DFT results

r2SCAN+rVV10 predicts that orthorhombic TlBF4 (thallium tetrafluoroborate) (space group Pnma) has a magnetization M of 0.00 μ_B/atom.